Relaxed structures from a DFT study of interstitial N at the Si core of the basal 30° Shockley partial in SiC (P63mc)

They can include metastable forms and reference structures, such as a clean host or a free molecule. Learned potentials proposed many of the starting structures, and made any amorphous part.

The defect in the perfect supercell (C448NSi448, net moment 1 μB), relaxed in r2SCAN:
897
Lattice="18.6574 -20.1532 -1.5388 18.6574 20.1532 1.5388 0 0 12.3107" pbc="T T T"
Si 17.738 -17.601 0
C 17.753 -15.717 0
Si 15.978 -15.103 0
Si 21.317 -15.121 0
C 15.985 -13.217 0
C 21.32 -13.231 0
Si 14.209 -12.59 0
Si 19.544 -12.595 0
Si 24.876 -12.599 0
C 14.213 -10.697 0
C 19.546 -10.701 0
C 24.876 -10.704 0
Si 10.661 -10.078 0
Si 15.991 -10.075 0
Si 21.323 -10.079 0
Si 26.653 -10.079 0
C 10.666 -8.19 -0.001
C 15.994 -8.187 0
C 21.323 -8.19 0
C 26.653 -8.19 0
Si 7.118 -7.567 -0.002
Si 12.442 -7.557 0
Si 17.771 -7.557 0
Si 23.1 -7.56 0
Si 28.43 -7.558 0
C 7.128 -5.675 -0.003
C 12.446 -5.663 0
C 17.772 -5.663 0
C 23.1 -5.665 0
C 28.428 -5.664 0
Si 5.355 -5.058 0
Si 10.671 -5.041 -0.001
Si 15.996 -5.039 0
Si 21.323 -5.04 0
Si 26.651 -5.041 0
Si 31.982 -5.037 0
C 5.371 -3.17 -0.005
C 10.675 -3.153 -0.001
C 15.997 -3.15 0
C 21.322 -3.152 0
C 26.648 -3.152 0
C 31.977 -3.147 -0.001
Si 3.6 -2.552 -0.001
Si 8.901 -2.523 -0.002
Si 14.221 -2.519 0
Si 19.547 -2.52 0
Si 24.872 -2.521 0
Si 30.198 -2.518 -0.001
C 3.663 -0.647 -0.04
C 8.903 -0.627 -0.004
C 14.221 -0.624 0
C 19.545 -0.625 0
C 24.868 -0.626 0
C 30.183 -0.624 -0.002
Si 15.996 0 0
Si 21.32 -0.002 0
Si 26.643 -0.002 0
Si 20.417 -17.648 1.542
C 15.093 -15.729 1.541
C 20.426 -15.748 1.536
Si 18.648 -15.11 1.542
C 13.321 -13.222 1.539
C 18.654 -13.222 1.54
C 23.987 -13.231 1.538
Si 16.876 -12.59 1.539
Si 22.21 -12.599 1.538
C 11.549 -10.7 1.539
C 16.88 -10.697 1.539
C 22.211 -10.704 1.539
Si 13.325 -10.074 1.539
Si 18.657 -10.076 1.539
Si 23.988 -10.08 1.539
C 8.003 -8.195 1.539
C 13.329 -8.187 1.539
C 18.659 -8.188 1.539
C 23.988 -8.191 1.539
C 29.318 -8.189 1.539
Si 9.779 -7.561 1.539
Si 15.106 -7.556 1.539
Si 20.435 -7.558 1.539
Si 25.765 -7.559 1.539
C 9.786 -5.667 1.539
C 15.109 -5.662 1.539
C 20.436 -5.664 1.539
C 25.764 -5.665 1.539
C 31.094 -5.661 1.539
Si 8.012 -5.047 1.539
Si 13.333 -5.039 1.539
Si 18.66 -5.039 1.539
Si 23.987 -5.041 1.539
Si 29.316 -5.039 1.539
C 8.019 -3.159 1.539
C 13.335 -3.151 1.539
C 18.659 -3.151 1.539
C 23.985 -3.152 1.539
C 29.312 -3.15 1.539
Si 6.247 -2.531 1.539
Si 11.56 -2.521 1.539
Si 16.884 -2.519 1.539
Si 22.209 -2.521 1.539
Si 27.535 -2.52 1.539
Si 32.861 -2.514 1.539
C 1.407 -0.982 1.538
C 6.256 -0.632 1.539
C 11.56 -0.625 1.539
C 16.882 -0.625 1.539
C 22.207 -0.626 1.539
C 27.528 -0.625 1.539
C 32.825 -0.62 1.539
Si 2.91 -0.017 1.539
Si 8.023 -0.004 1.539
Si 13.334 -0.001 1.539
Si 18.658 -0.001 1.539
Si 23.982 -0.002 1.539
Si 29.302 0 1.539
Si 34.585 0.008 1.539
C 2.66 1.858 1.539
C 8.007 1.886 1.539
C 13.331 1.888 1.539
C 18.657 1.888 1.539
C 23.983 1.886 1.539
C 29.307 1.889 1.539
C 34.625 1.899 1.539
Si 4.449 2.515 1.539
Si 9.782 2.519 1.539
Si 15.107 2.52 1.539
Si 20.433 2.518 1.539
Si 25.758 2.518 1.539
Si 31.082 2.522 1.539
C 4.44 4.408 1.539
C 9.776 4.414 1.539
C 15.105 4.414 1.539
C 20.433 4.413 1.539
C 25.76 4.412 1.539
C 31.088 4.417 1.539
Si 7.999 5.037 1.539
Si 13.329 5.038 1.539
Si 18.657 5.037 1.539
Si 23.985 5.035 1.539
Si 29.311 5.039 1.539
C 7.997 6.926 1.539
C 13.327 6.927 1.539
C 18.657 6.925 1.539
C 23.986 6.923 1.538
C 29.315 6.927 1.539
Si 11.55 7.558 1.539
Si 16.88 7.557 1.539
Si 22.21 7.553 1.538
Si 27.539 7.556 1.538
C 22.213 9.446 1.538
C 27.542 9.45 1.538
C 11.55 9.453 1.539
C 16.88 9.451 1.539
Si 13.327 10.077 1.539
Si 18.658 10.072 1.539
Si 23.992 10.065 1.535
C 23.999 11.948 1.532
C 13.327 11.966 1.539
C 18.658 11.96 1.538
Si 15.104 12.598 1.539
Si 20.438 12.582 1.536
C 15.103 14.495 1.54
C 20.443 14.472 1.54
Si 18.658 15.098 1.536
C 18.662 16.988 1.548
Si 16.879 17.651 1.544
C 18.609 -18.198 1.571
Si 17.737 -17.591 3.103
C 17.751 -15.71 3.09
Si 15.976 -15.1 3.082
Si 21.318 -15.12 3.075
C 15.984 -13.215 3.079
C 21.32 -13.23 3.077
Si 14.209 -12.589 3.078
Si 19.544 -12.593 3.078
Si 24.876 -12.599 3.078
C 14.213 -10.696 3.078
C 19.546 -10.699 3.078
C 24.876 -10.704 3.077
Si 10.661 -10.078 3.078
Si 15.991 -10.074 3.078
Si 21.323 -10.078 3.078
Si 26.653 -10.079 3.078
C 10.666 -8.19 3.078
C 15.994 -8.187 3.078
C 21.324 -8.19 3.078
C 26.653 -8.19 3.078
Si 7.118 -7.567 3.079
Si 12.442 -7.557 3.078
Si 17.771 -7.557 3.078
Si 23.1 -7.559 3.078
Si 28.43 -7.558 3.078
C 7.128 -5.675 3.08
C 12.446 -5.663 3.078
C 17.772 -5.663 3.078
C 23.099 -5.665 3.078
C 28.428 -5.664 3.078
Si 5.355 -5.058 3.077
Si 10.671 -5.041 3.079
Si 15.996 -5.039 3.078
Si 21.323 -5.04 3.078
Si 26.651 -5.041 3.078
Si 31.982 -5.037 3.078
C 5.371 -3.17 3.082
C 10.675 -3.153 3.079
C 15.997 -3.15 3.078
C 21.322 -3.152 3.078
C 26.648 -3.152 3.078
C 31.977 -3.147 3.079
Si 3.6 -2.552 3.078
Si 8.901 -2.523 3.08
Si 14.221 -2.519 3.078
Si 19.547 -2.52 3.078
Si 24.872 -2.521 3.078
Si 30.198 -2.518 3.079
C 3.663 -0.647 3.117
C 8.903 -0.627 3.081
C 14.221 -0.624 3.078
C 19.545 -0.625 3.078
C 24.868 -0.626 3.078
C 30.183 -0.624 3.08
C 35.408 -0.607 3.129
Si 5.401 -0.007 3.1
Si 10.675 -0.002 3.079
Si 15.996 0 3.078
Si 21.32 -0.002 3.077
Si 26.643 -0.002 3.078
Si 31.953 0.003 3.084
Si 37.114 0.104 3.143
C 5.344 1.884 3.079
C 10.669 1.888 3.078
C 15.994 1.888 3.078
C 21.32 1.887 3.077
C 26.645 1.887 3.078
C 31.966 1.892 3.08
Si 7.118 2.519 3.078
Si 12.444 2.52 3.078
Si 17.77 2.519 3.078
Si 23.095 2.518 3.078
Si 28.42 2.52 3.078
Si 33.741 2.529 3.083
C 7.11 4.413 3.077
C 12.441 4.414 3.078
C 17.769 4.414 3.078
C 23.097 4.412 3.078
C 28.424 4.414 3.078
Si 5.331 5.034 3.078
Si 10.664 5.038 3.078
Si 15.993 5.038 3.078
Si 21.321 5.036 3.078
Si 26.648 5.036 3.078
Si 31.974 5.043 3.079
C 10.662 6.926 3.078
C 15.992 6.926 3.078
C 21.322 6.924 3.078
C 26.651 6.924 3.078
Si 8.885 7.557 3.078
Si 14.215 7.558 3.078
Si 19.545 7.555 3.078
Si 24.875 7.553 3.078
Si 30.202 7.559 3.078
C 19.546 9.449 3.078
C 24.878 9.446 3.078
C 8.885 9.451 3.078
C 14.215 9.453 3.078
Si 10.661 10.076 3.078
Si 15.992 10.075 3.078
Si 21.325 10.068 3.078
Si 26.655 10.071 3.078
C 15.992 11.964 3.078
C 21.331 11.954 3.078
Si 12.438 12.597 3.078
Si 17.769 12.591 3.078
Si 23.123 12.564 3.078
C 23.148 14.437 3.078
C 17.768 14.484 3.078
Si 21.382 15.034 3.078
Si 15.993 15.122 3.078
C 21.445 16.871 3.078
C 15.987 17.017 3.078
Si 19.677 17.428 3.077
N 18.847 19.821 3.078
C 18.645 -18.256 4.617
Si 20.428 -17.635 4.615
C 15.089 -15.728 4.62
C 20.428 -15.74 4.615
Si 18.651 -15.103 4.621
C 13.321 -13.221 4.617
C 18.656 -13.218 4.619
C 23.987 -13.23 4.616
Si 16.877 -12.589 4.617
Si 22.21 -12.599 4.616
C 11.549 -10.699 4.617
C 16.88 -10.696 4.617
C 22.211 -10.704 4.616
Si 13.326 -10.075 4.617
Si 18.658 -10.075 4.616
Si 23.988 -10.08 4.616
C 8.003 -8.193 4.619
C 13.329 -8.187 4.617
C 18.659 -8.187 4.616
C 23.988 -8.191 4.616
C 29.318 -8.189 4.617
Si 9.779 -7.56 4.618
Si 15.106 -7.556 4.617
Si 20.436 -7.558 4.616
Si 25.764 -7.56 4.617
C 9.784 -5.666 4.618
C 15.109 -5.662 4.617
C 20.436 -5.664 4.616
C 25.763 -5.665 4.616
C 31.094 -5.662 4.617
Si 8.01 -5.044 4.619
Si 13.333 -5.039 4.617
Si 18.66 -5.039 4.616
Si 23.987 -5.041 4.616
Si 29.316 -5.04 4.617
C 8.016 -3.156 4.62
C 13.335 -3.151 4.617
C 18.66 -3.151 4.616
C 23.985 -3.152 4.616
C 29.312 -3.151 4.617
Si 6.244 -2.527 4.622
Si 11.56 -2.52 4.618
Si 16.884 -2.519 4.617
Si 22.209 -2.521 4.616
Si 27.535 -2.52 4.617
Si 32.863 -2.516 4.62
C 0.86 -0.606 4.555
C 6.261 -0.631 4.636
C 11.56 -0.625 4.618
C 16.883 -0.625 4.616
C 22.206 -0.626 4.616
C 27.527 -0.626 4.617
C 32.818 -0.621 4.636
Si 2.668 -0.006 4.591
Si 8.024 -0.003 4.626
Si 13.334 0 4.617
Si 18.658 -0.001 4.616
Si 23.981 -0.002 4.616
Si 29.3 0 4.619
C 2.662 1.882 4.612
C 8.005 1.887 4.618
C 13.331 1.888 4.617
C 18.657 1.888 4.617
C 23.982 1.886 4.616
C 29.305 1.889 4.618
C 34.621 1.905 4.63
Si 4.443 2.514 4.614
Si 9.78 2.519 4.618
Si 15.107 2.52 4.617
Si 20.433 2.518 4.616
Si 25.757 2.518 4.616
Si 31.08 2.524 4.619
C 4.44 4.409 4.615
C 9.776 4.414 4.617
C 15.105 4.414 4.617
C 20.433 4.413 4.617
C 25.76 4.412 4.616
C 31.086 4.418 4.617
Si 7.998 5.036 4.617
Si 13.328 5.038 4.617
Si 18.657 5.037 4.617
Si 23.984 5.035 4.617
Si 29.311 5.039 4.617
C 7.996 6.925 4.617
C 13.327 6.927 4.617
C 18.657 6.925 4.617
C 23.986 6.923 4.617
C 29.314 6.928 4.617
Si 11.55 7.558 4.617
Si 16.88 7.557 4.617
Si 22.21 7.553 4.617
Si 27.539 7.556 4.617
C 22.213 9.446 4.618
C 27.542 9.45 4.617
C 11.55 9.452 4.617
C 16.88 9.451 4.617
Si 13.327 10.077 4.617
Si 18.658 10.072 4.617
Si 23.992 10.065 4.62
C 23.999 11.948 4.623
C 13.327 11.966 4.617
C 18.658 11.96 4.617
Si 15.104 12.598 4.616
Si 20.438 12.582 4.619
C 15.103 14.495 4.616
C 20.443 14.472 4.616
Si 18.658 15.098 4.619
C 18.663 16.988 4.607
Si 16.879 17.651 4.612
Si 34.574 0.013 4.653
C 3.545 -0.625 6.149
Si 37.3 0.008 6.146
C 21.328 17.005 6.148
Si 19.546 17.642 6.13
Si 17.757 -17.627 6.155
C 17.76 -15.732 6.155
Si 15.982 -15.106 6.155
Si 21.319 -15.118 6.155
C 15.988 -13.219 6.155
C 21.321 -13.228 6.155
Si 14.211 -12.591 6.155
Si 19.546 -12.589 6.155
Si 24.876 -12.599 6.155
C 14.215 -10.697 6.155
C 19.546 -10.697 6.155
C 24.876 -10.704 6.155
Si 10.661 -10.077 6.156
Si 15.992 -10.074 6.155
Si 21.323 -10.078 6.155
Si 26.653 -10.079 6.155
C 10.665 -8.189 6.156
C 15.994 -8.186 6.155
C 21.324 -8.189 6.155
C 26.653 -8.191 6.155
Si 7.112 -7.56 6.156
Si 12.442 -7.557 6.156
Si 17.771 -7.556 6.155
Si 23.1 -7.559 6.155
Si 28.429 -7.559 6.155
C 7.114 -5.665 6.155
C 12.446 -5.663 6.156
C 17.772 -5.663 6.155
C 23.1 -5.665 6.155
C 28.428 -5.664 6.155
Si 5.336 -5.041 6.154
Si 10.67 -5.04 6.157
Si 15.997 -5.038 6.155
Si 21.324 -5.04 6.155
Si 26.651 -5.041 6.155
Si 31.981 -5.038 6.156
C 5.337 -3.152 6.154
C 10.674 -3.152 6.157
C 15.998 -3.15 6.155
C 21.322 -3.152 6.155
C 26.648 -3.152 6.155
C 31.977 -3.15 6.157
Si 3.557 -2.52 6.152
Si 8.899 -2.522 6.158
Si 14.223 -2.519 6.155
Si 19.547 -2.52 6.155
Si 24.871 -2.521 6.155
Si 30.198 -2.519 6.157
C 8.903 -0.627 6.163
C 14.222 -0.624 6.155
C 19.545 -0.625 6.155
C 24.866 -0.626 6.155
C 30.18 -0.624 6.162
C 35.52 -0.616 6.157
Si 5.334 -0.006 6.154
Si 10.675 -0.001 6.159
Si 15.997 0 6.155
Si 21.32 -0.002 6.155
Si 26.64 -0.002 6.155
Si 31.949 0.004 6.167
C 5.331 1.884 6.154
C 10.668 1.888 6.157
C 15.995 1.888 6.155
C 21.32 1.887 6.155
C 26.643 1.887 6.155
C 31.963 1.894 6.16
Si 7.11 2.516 6.155
Si 12.443 2.52 6.156
Si 17.77 2.519 6.155
Si 23.095 2.518 6.155
Si 28.417 2.521 6.155
Si 33.737 2.533 6.162
C 7.107 4.411 6.155
C 12.44 4.415 6.156
C 17.769 4.414 6.155
C 23.096 4.412 6.155
C 28.422 4.415 6.155
Si 5.329 5.034 6.155
Si 10.663 5.038 6.156
Si 15.993 5.038 6.155
Si 21.32 5.036 6.155
Si 26.647 5.037 6.155
Si 31.972 5.045 6.157
C 10.662 6.926 6.156
C 15.992 6.927 6.156
C 21.321 6.924 6.156
C 26.65 6.925 6.156
Si 8.885 7.556 6.156
Si 14.216 7.558 6.155
Si 19.545 7.556 6.156
Si 24.875 7.553 6.157
Si 30.202 7.56 6.156
C 24.879 9.446 6.158
C 8.884 9.451 6.155
C 14.215 9.453 6.155
C 19.546 9.45 6.156
Si 10.661 10.076 6.155
Si 15.992 10.077 6.155
Si 21.325 10.071 6.157
Si 26.655 10.072 6.157
C 15.992 11.966 6.155
C 21.327 11.958 6.158
Si 12.438 12.596 6.155
Si 17.77 12.593 6.157
Si 23.104 12.589 6.155
C 17.769 14.487 6.158
C 23.107 14.486 6.153
Si 15.992 15.118 6.155
Si 21.328 15.11 6.152
C 15.991 17.007 6.153
C 18.645 -18.256 7.693
Si 20.428 -17.635 7.696
C 15.089 -15.728 7.691
C 20.428 -15.74 7.695
Si 18.651 -15.103 7.69
C 13.321 -13.221 7.694
C 18.656 -13.218 7.692
C 23.987 -13.23 7.694
Si 16.877 -12.589 7.694
Si 22.21 -12.599 7.695
C 11.55 -10.7 7.694
C 16.88 -10.696 7.694
C 22.211 -10.704 7.694
Si 13.326 -10.075 7.694
Si 18.658 -10.075 7.694
Si 23.988 -10.08 7.694
C 8 -8.19 7.694
C 13.33 -8.187 7.694
C 18.659 -8.187 7.694
C 23.988 -8.191 7.694
C 29.318 -8.189 7.694
Si 9.777 -7.558 7.694
Si 15.106 -7.556 7.694
Si 20.436 -7.558 7.694
Si 25.764 -7.56 7.694
C 9.779 -5.663 7.694
C 15.109 -5.662 7.694
C 20.436 -5.664 7.694
C 25.763 -5.665 7.694
C 31.093 -5.663 7.694
Si 8.002 -5.041 7.694
Si 13.334 -5.039 7.694
Si 18.66 -5.039 7.694
Si 23.987 -5.041 7.694
Si 29.315 -5.04 7.694
C 8.004 -3.151 7.694
C 13.336 -3.151 7.694
C 18.66 -3.151 7.694
C 23.985 -3.152 7.694
C 29.311 -3.152 7.694
Si 6.225 -2.522 7.694
Si 11.562 -2.52 7.694
Si 16.884 -2.519 7.694
Si 22.209 -2.521 7.694
Si 27.534 -2.521 7.694
Si 32.866 -2.516 7.694
C 0.88 -0.618 7.694
C 6.22 -0.627 7.694
C 11.565 -0.625 7.694
C 16.883 -0.625 7.694
C 22.206 -0.626 7.694
C 27.522 -0.626 7.694
C 32.855 -0.62 7.694
Si 2.663 -0.001 7.694
Si 8.003 -0.004 7.694
Si 13.337 0 7.694
Si 18.658 -0.001 7.694
Si 23.981 -0.002 7.694
Si 29.293 0.001 7.694
Si 34.634 0.007 7.694
C 2.66 1.888 7.694
C 7.999 1.885 7.694
C 13.332 1.889 7.694
C 18.657 1.888 7.694
C 23.982 1.886 7.694
C 29.301 1.89 7.694
C 34.634 1.898 7.694
Si 4.44 2.515 7.694
Si 9.777 2.518 7.694
Si 15.107 2.52 7.694
Si 20.433 2.518 7.694
Si 25.757 2.518 7.694
Si 31.075 2.526 7.694
C 4.44 4.41 7.694
C 9.774 4.413 7.694
C 15.105 4.415 7.694
C 20.433 4.413 7.694
C 25.759 4.413 7.694
C 31.083 4.42 7.694
Si 7.996 5.035 7.694
Si 13.329 5.039 7.694
Si 18.657 5.037 7.694
Si 23.984 5.036 7.694
Si 29.308 5.041 7.694
C 7.996 6.924 7.694
C 13.327 6.927 7.694
C 18.657 6.926 7.694
C 23.985 6.924 7.695
C 29.314 6.928 7.694
Si 11.55 7.558 7.694
Si 16.881 7.558 7.694
Si 22.21 7.555 7.695
Si 27.538 7.557 7.695
C 22.212 9.449 7.695
C 11.55 9.452 7.694
C 16.881 9.453 7.694
C 27.543 9.451 7.695
Si 13.327 10.077 7.694
Si 18.658 10.076 7.695
Si 23.99 10.073 7.695
C 13.327 11.966 7.694
C 18.66 11.965 7.695
C 23.992 11.962 7.695
Si 15.104 12.598 7.694
Si 20.437 12.595 7.694
C 15.103 14.493 7.694
C 20.438 14.492 7.693
Si 18.66 15.121 7.692
C 18.66 17.015 7.686
Si 16.876 17.639 7.692
Si 17.737 -17.591 9.207
C 17.752 -15.71 9.221
Si 15.976 -15.1 9.229
Si 21.318 -15.12 9.236
C 15.984 -13.215 9.232
C 21.32 -13.23 9.234
Si 14.209 -12.589 9.233
Si 19.544 -12.593 9.233
Si 24.876 -12.599 9.233
C 14.213 -10.696 9.233
C 19.546 -10.7 9.233
C 24.876 -10.704 9.233
Si 10.662 -10.077 9.232
Si 15.991 -10.074 9.233
Si 21.323 -10.078 9.233
Si 26.653 -10.079 9.233
C 10.666 -8.189 9.232
C 15.994 -8.187 9.233
C 21.324 -8.19 9.233
C 26.653 -8.191 9.233
Si 7.112 -7.56 9.233
Si 12.442 -7.557 9.232
Si 17.771 -7.557 9.233
Si 23.1 -7.56 9.233
Si 28.429 -7.559 9.233
C 7.114 -5.665 9.233
C 12.446 -5.663 9.232
C 17.772 -5.663 9.233
C 23.1 -5.665 9.233
C 28.428 -5.664 9.233
Si 5.336 -5.041 9.234
Si 10.67 -5.04 9.232
Si 15.997 -5.039 9.233
Si 21.323 -5.04 9.233
Si 26.651 -5.041 9.233
Si 31.981 -5.038 9.232
C 5.337 -3.152 9.234
C 10.674 -3.152 9.231
C 15.998 -3.15 9.233
C 21.322 -3.152 9.233
C 26.648 -3.152 9.233
C 31.977 -3.15 9.231
Si 3.557 -2.52 9.236
Si 8.899 -2.522 9.23
Si 14.223 -2.519 9.233
Si 19.547 -2.52 9.233
Si 24.871 -2.521 9.233
Si 30.198 -2.519 9.231
C 3.545 -0.625 9.24
C 8.904 -0.627 9.226
C 14.222 -0.624 9.233
C 19.545 -0.625 9.233
C 24.866 -0.626 9.233
C 30.18 -0.624 9.227
C 35.52 -0.616 9.231
Si 5.334 -0.006 9.235
Si 10.675 -0.001 9.229
Si 15.997 0 9.233
Si 21.32 -0.002 9.233
Si 26.64 -0.002 9.233
Si 31.949 0.004 9.222
Si 37.3 0.008 9.243
C 5.331 1.884 9.234
C 10.668 1.888 9.232
C 15.995 1.888 9.233
C 21.32 1.887 9.233
C 26.643 1.887 9.233
C 31.963 1.894 9.228
Si 7.11 2.516 9.233
Si 12.443 2.52 9.232
Si 17.77 2.519 9.233
Si 23.095 2.518 9.233
Si 28.417 2.521 9.233
Si 33.737 2.533 9.226
C 7.107 4.411 9.233
C 12.44 4.415 9.233
C 17.769 4.414 9.233
C 23.096 4.412 9.233
C 28.422 4.415 9.233
Si 5.329 5.034 9.233
Si 10.663 5.038 9.233
Si 15.993 5.039 9.233
Si 21.32 5.036 9.233
Si 26.647 5.037 9.233
Si 31.972 5.045 9.232
C 10.662 6.926 9.233
C 15.992 6.927 9.233
C 21.321 6.925 9.233
C 26.65 6.925 9.233
Si 8.884 7.556 9.233
Si 14.216 7.559 9.233
Si 19.545 7.557 9.233
Si 24.874 7.555 9.233
Si 30.202 7.56 9.233
C 24.877 9.45 9.233
C 8.884 9.451 9.233
C 14.216 9.454 9.233
C 19.547 9.452 9.233
Si 10.661 10.075 9.233
Si 15.993 10.078 9.233
Si 21.324 10.075 9.233
Si 26.654 10.074 9.233
C 15.994 11.968 9.233
C 21.325 11.964 9.233
Si 12.437 12.596 9.233
Si 17.771 12.6 9.233
Si 23.103 12.594 9.233
C 17.772 14.498 9.233
C 23.104 14.49 9.233
Si 15.992 15.118 9.233
Si 21.326 15.115 9.233
C 15.989 17.008 9.233
C 21.325 17.005 9.233
Si 19.545 17.638 9.233
C 18.609 -18.198 10.74
Si 34.574 0.013 10.736
Si 20.417 -17.648 10.769
C 15.093 -15.729 10.77
C 20.426 -15.748 10.775
Si 18.648 -15.11 10.769
C 13.321 -13.222 10.772
C 18.654 -13.222 10.771
C 23.987 -13.231 10.772
Si 16.876 -12.59 10.772
Si 22.21 -12.599 10.772
C 11.549 -10.7 10.772
C 16.88 -10.697 10.772
C 22.211 -10.704 10.772
Si 13.325 -10.074 10.772
Si 18.657 -10.076 10.772
Si 23.988 -10.08 10.772
C 8.003 -8.193 10.769
C 13.329 -8.187 10.772
C 18.659 -8.188 10.772
C 23.988 -8.191 10.772
C 29.318 -8.189 10.772
Si 9.779 -7.56 10.771
Si 15.106 -7.556 10.772
Si 20.435 -7.558 10.772
Si 25.764 -7.56 10.772
C 9.784 -5.666 10.77
C 15.109 -5.662 10.772
C 20.436 -5.664 10.772
C 25.763 -5.665 10.772
C 31.094 -5.662 10.772
Si 8.01 -5.044 10.77
Si 13.333 -5.039 10.771
Si 18.66 -5.039 10.772
Si 23.987 -5.041 10.772
Si 29.316 -5.04 10.772
C 8.016 -3.156 10.768
C 13.335 -3.151 10.771
C 18.66 -3.151 10.772
C 23.985 -3.152 10.772
C 29.312 -3.151 10.771
Si 6.244 -2.527 10.767
Si 11.56 -2.52 10.771
Si 16.884 -2.519 10.772
Si 22.209 -2.521 10.772
Si 27.535 -2.52 10.771
Si 32.863 -2.516 10.769
C 0.86 -0.606 10.834
C 6.261 -0.631 10.752
C 11.56 -0.625 10.77
C 16.883 -0.625 10.772
C 22.206 -0.626 10.772
C 27.527 -0.626 10.771
C 32.818 -0.621 10.753
Si 2.668 -0.006 10.797
Si 8.024 -0.003 10.762
Si 13.334 0 10.771
Si 18.658 -0.001 10.772
Si 23.981 -0.002 10.772
Si 29.3 0 10.769
C 2.662 1.882 10.777
C 8.005 1.887 10.77
C 13.331 1.889 10.771
C 18.657 1.888 10.772
C 23.982 1.886 10.772
C 29.305 1.889 10.771
C 34.621 1.905 10.758
Si 4.443 2.514 10.774
Si 9.78 2.519 10.771
Si 15.107 2.52 10.771
Si 20.433 2.518 10.772
Si 25.757 2.518 10.772
Si 31.08 2.524 10.77
C 4.44 4.409 10.773
C 9.776 4.414 10.772
C 15.105 4.415 10.772
C 20.433 4.413 10.772
C 25.76 4.413 10.772
C 31.086 4.418 10.771
Si 7.998 5.036 10.771
Si 13.329 5.039 10.772
Si 18.657 5.037 10.772
Si 23.984 5.036 10.772
Si 29.311 5.04 10.772
C 7.996 6.925 10.772
C 13.327 6.927 10.772
C 18.657 6.926 10.772
C 23.986 6.923 10.771
C 29.314 6.928 10.772
Si 11.55 7.558 10.772
Si 16.88 7.558 10.772
Si 22.21 7.555 10.771
Si 27.539 7.557 10.771
C 22.212 9.449 10.771
C 11.55 9.452 10.772
C 16.881 9.453 10.772
C 27.543 9.45 10.771
Si 13.327 10.077 10.772
Si 18.658 10.076 10.771
Si 23.99 10.073 10.771
C 13.327 11.966 10.772
C 18.66 11.965 10.771
C 23.992 11.962 10.771
Si 15.104 12.598 10.772
Si 20.437 12.595 10.772
C 15.103 14.493 10.772
C 20.438 14.492 10.773
Si 18.66 15.121 10.774
C 18.66 17.015 10.78
Si 16.876 17.639 10.774
Si 37.114 0.104 12.245
C 35.408 -0.607 12.26
Si 5.401 -0.008 12.288
Si 10.675 -0.002 12.309
Si 31.953 0.003 12.305
C 5.344 1.884 12.31
C 10.669 1.888 12.31
C 15.994 1.888 12.311
C 21.32 1.887 12.311
C 26.645 1.887 12.311
C 31.966 1.892 12.308
Si 7.118 2.519 12.311
Si 12.444 2.52 12.31
Si 17.77 2.519 12.311
Si 23.095 2.518 12.311
Si 28.42 2.52 12.311
Si 33.741 2.529 12.305
C 7.11 4.413 12.311
C 12.441 4.414 12.31
C 17.769 4.414 12.31
C 23.096 4.412 12.311
C 28.424 4.414 12.311
Si 5.331 5.034 12.31
Si 10.664 5.038 12.31
Si 15.993 5.038 12.31
Si 21.32 5.036 12.31
Si 26.648 5.036 12.311
Si 31.974 5.043 12.31
C 10.662 6.926 12.311
C 15.992 6.927 12.31
C 21.321 6.924 12.31
C 26.651 6.924 12.31
Si 8.885 7.557 12.31
Si 14.215 7.558 12.311
Si 19.545 7.556 12.31
Si 24.875 7.553 12.309
Si 30.202 7.559 12.311
C 24.879 9.445 12.308
C 8.885 9.451 12.311
C 14.215 9.453 12.311
C 19.546 9.45 12.31
Si 10.662 10.076 12.311
Si 15.992 10.077 12.311
Si 21.325 10.071 12.309
Si 26.655 10.072 12.309
C 15.992 11.966 12.311
C 21.327 11.958 12.308
Si 12.438 12.596 12.311
Si 17.77 12.593 12.309
Si 23.104 12.589 12.311
C 17.769 14.487 12.308
C 23.107 14.486 12.312
Si 15.991 15.118 12.311
Si 21.328 15.11 12.314
C 15.991 17.007 12.313
C 21.328 17.005 12.318
Si 19.546 17.642 12.336
